Compound	Symmetry	System	Method	Remark	Result
INiO₆Rb	#149	pressurized to 1.5 GPa	DFT-LDA	-	electron effective mass 1.97 m_e
C4H6AuF6N2P	Pa-3	-2% uniaxial strain along [110]	r2SCAN+D3(BJ)	doubtful	electron effective mass 1.97 m_e
As₄B₂In₃Sb	#44	-	SG4	-	density of states within about 0.2 eV of the Fermi level 0.132 states/eV per atom
C₁₅H₂₆O₃S	#1	-	rVV10	-	lattice constant a 5.122 Å; lattice constant b 6.304 Å; lattice constant c 12.33 Å; density 1.308 g/cm³; mean distance to the nearest neighbour 1.126 Å; shortest distance from O to its first shell of neighbours 0.987 Å